crystal	symmetry	system	functional	remark	result
clean Si(100)-p(2×2) with buckled dimers	-	band of the antisymmetric C-H stretch of CH3 bonded to Si (6 modes per cell) at the reacting site after the step SiMe3(NMe2) → SiMe3* + NMe2*, in-plane cell area of 1.2 nm²	rev-vdW-DF2	the product may have lower forms	intensity-weighted mean harmonic frequency 2998 cm⁻¹
β-Si3N4(0001) with 6.0 OH and 6.0 NH per nm²	-	reaction O-H* + MoCl5 → O-MoCl4* + HCl, 1.50 nm² cell, gas at 10 Pa	transition-state theory on HSE06-D3(BJ)//r²SCAN+rVV10	r2SCAN+rVV10 missed its lab check on sticking probabilities; a higher saddle may lie on the way; includes a surface proton's move; the slab has a lower form	Arrhenius activation energy referenced to the adsorbed state at 250 °C 1.65 eV; log10(k/s⁻¹) from the adsorbed state at 250 °C -2.7
OH-terminated amorphous SiO2 (4.1 OH nm⁻²)	-	reaction [C4H11O2Si]* + Mo(CO)6 → [C4H11O2Si]Mo(CO)5* + CO at a full inhibitor layer of butyltrihydroxysilane (bound by Si(nBu)(OH)3 + H* → SiC4H11O2* + H2O; 2.8 per nm²), A = 1.45 nm² per cell	r²SCAN+rVV10	an unconfirmed saddle; one patch of a glass that a learned potential made; the slab has a lower form	Bader charge of the reacting O atom at the transition state -1.50 e; Bader charge of the reacting Mo atom at the transition state 1.47 e; Bader charge of the reacting C atom at the transition state 1.12 e
reaction Ti(HN(CH3)2)N* → TiN* + HN(CH3)2* on N/Ti-terminated TiN(100)	-	-	RPBE//rev-vdW-DF2	-	forward barrier Ea,fwd, referenced to the adsorbed reactant 1.10 eV
O_i in amorphous InGaZnO4 with a low mass density of 5.24 g/cm³	-	site that at defect charge 0 hosts a peroxo group, with two O–In bonds of 2.15 and 2.43 Å from one O and two of 2.15 and 2.23 Å from the other	HSE06	a learned potential made the glass; not checked against measurements, and a related check on crystals missed; a single hole may be bound too weakly; one site in one model; includes a lasting rearrangement of the glass	(0/-) CTL below the CBM 0.66 eV; (-/2-) CTL below the CBM 1.56 eV; (0/-) CTL above the VBM 1.93 eV; (-/2-) CTL above the VBM 1.03 eV
F⁻-induced Si–H bond scission in the SiGe model cluster Si(GeH3)F2–H in water	-	associative attack at 1 molar etchant, with 3 more water molecules included explicitly	DLPNO-CCSD(T)/CBS//B3LYP-D4 plus ωB97M-V/SMD solvation	this method missed its lab check	effective activation Gibbs energy at 25 °C (maximum rise above the lowest preceding minimum, reactants included) 91.5 kJ/mol; log10(k_Eyring/s⁻¹) per bond at 25 °C with 1 mol/L etchant -3.2
CuAl2	I4/mcm	Zn migration by the vacancy mechanism, on Al's site, paired with a vacancy of Al	RPBE on r²SCAN geometries	the same calculation in r2SCAN missed its lab check	activation energy of diffusion at a fixed vacancy concentration 0.48 eV
an adlayer of CN on Mo(111)	-	1.2 nm² cell	RPBE//rev-vdW-DF2	-	adsorbate formation energy, averaged over all adsorbates at 0.8/nm², with respect to CH4(g), NH3(g) and H2(g) 1.39 eV; adsorbate formation energy, averaged over all adsorbates at 3.3/nm², with respect to CH4(g), NH3(g) and H2(g) 1.28 eV; adsorbate formation energy, averaged over all adsorbates at 5.8/nm², with respect to CH4(g), NH3(g) and H2(g) 1.49 eV; adsorbate formation energy, averaged over all adsorbates at 7.5/nm², with respect to CH4(g), NH3(g) and H2(g) 1.63 eV; adsorbate formation energy, averaged over all adsorbates at 9.2/nm², with respect to CH4(g), NH3(g) and H2(g) 1.90 eV
amorphous phase of In-Ga-Zn-O with 1:3:2 cation stoichiometry	-	O atom (bonded to 3 Ga and 1 Zn at 1.86 to 2.38 Å), defect-free quenched configuration #3	r²SCAN	such values missed their lab check; a learned potential made the glass	¹⁷O C_Q 3.31 MHz; EFG tensor asymmetry 0.53
SiF3_ads → SiF2_ads + F_ads on silicon-terminated CoSi2(111)	-	-	RPBE//rev-vdW-DF2	-	forward barrier Ea,fwd, referenced to the adsorbed reactant 0.70 eV
reaction of surface-bound MoONCl2 with one hydrogen adatom that leaves MoONCl and HCl adsorbed on the Mo/N-terminated (001) face of beta-phase Mo2N	-	-	optB88-vdW//rev-vdW-DF2	this method puts whole depositions too far uphill	ΔrE for separately adsorbed species 1.94 eV
amorphous phase of In-Ga-Zn-O with 4:2:3 cation stoichiometry	-	O atom (bonded to 1 Ga and 2 Zn; 3.77 Å from the defect) at interstitial H (charge +1; as a hydroxyl; nearest metals In at 2.6 Å, In at 2.7 Å, Zn at 2.9 Å, In at 3.2 Å and In at 3.3 Å)	r²SCAN	such values missed their lab check; a learned potential made the glass	¹⁷O C_Q 4.39 MHz; EFG tensor asymmetry 0.38
dipolar dissociation (DD) channel e⁻ + GeCl(NH2) → [NH2]⁻ + [GeCl]⁺ + e⁻ (gas phase)	-	-	ωB97M-V//ωB97X-D3(BJ)	not checked against measurements	minimum energy thermochemically required for the reaction at 0 K 10.39 eV
Al adatom on Al-terminated D023 Al3Zr(103)	-	unreconstructed, termination with the lowest surface energy	PBEsol	the same calculation in r2SCAN missed its lab check on pure metals' adatoms; this ideal face wouldn't be stable in equilibrium	migration barrier along [010] 0.66 eV; migration barrier along [010] relative to the lowest metastable state on the path 0.53 eV; migration barrier across [010] 1.05 eV
Ni_Pd substitutional impurity in unsupported 2D penta-PdSe2	-	-	r²SCAN+rVV10	not checked against measurements	formation energy when neutral (from fcc Ni and fcc Pd) 0.28 eV
Ti at the (114)[1-10] Σ9 STGB of fcc Cu	-	substituted for Cu, areal solute concentration 0.92 atoms/nm²	r²SCAN	a lower structure may exist	closest Ti-Cu approach 2.57 Å; net Bader charge of the Ti solute atom 1.42 e; solute-induced expansion normal to the boundary (relative to the clean boundary) 0.04 Å